According to PBEsol, diffusion of the interstitial C along the coincidence interface of C54 TiSi2(001) with N-terminated wurtzite AlN(000-1) (4:9 surface cell match, 0.1° rotation, AlN strained by 2.5% and 1.9%, a < b < c setting) (remark: the same calculation in r2SCAN missed its lab check; an idealized interface) has an E_segr vs the same defect in bulk TiSi₂ (<0 = bound) of -2.16 eV.